| compound | system | theory | remark | site-to-site standard deviation of the initial-state Al 2p binding energy shift [eV] |
|---|---|---|---|---|
| overlayer of Al₂O₃ on (001)-oriented InP terminated by indium atoms | mean line of the regular Al atoms inside the amorphous Al2O3 in a stack | PBEsol on HSE06 geometries | one small model of the interface; the frozen core made Al's shifts 12% off in test molecules | 0.31 |
| o-HfO₂(100) on a-Al₂O₃ | mean line of the regular Al atoms inside the amorphous Al2O3 in a stack | PBEsol on HSE06 geometries | one small model of the interface; the frozen core made Al's shifts 12% off in test molecules | 0.29 |